compound  space group  case  functional  remark  result  expt.
5-cation-layer CeO2(111) slab (fluorite, Fm-3m) in vacuum  -  with 3 HF taken up on each face per 51 Å² cell  PBEsol on r2SCAN+rVV10 geometries  not checked against measurements  surface energy γ (mean of both faces, relative to the crystal and free HF at 0 K) -0.3 J/m^2; ΔE relative to bulk Fm-3m fluorite and free HF (0 K) -92.2 meV per cation; ΔE_ads per HF vs. the bare slab (exothermic if negative) -1.185 eV  -
nickel(553)  Fm-3m  unreconstructed, vicinal to (111)  LDA on rescaled PBEsol geometries  not checked against measurements  surface energy γ 2.8 J/m^2  Ni (Fm-3m): mean surface energy = 1.73 J/m²